Calculated properties

β-silicon nitride, Re replacing Si, charge +2, spin 1/2, about Cs symmetry, nucleus: Re with 4 N at 1.84 to 1.87 Å, part of the defect and with the most spin by DD-PBE0 on HSE06 geometries (remark: transition-metal guests' couplings missed their lab check; the orbital term is left out, and may be large) => anisotropic ¹⁸⁷Re hyperfine constant b (A∥ = a + 2b) 196 MHz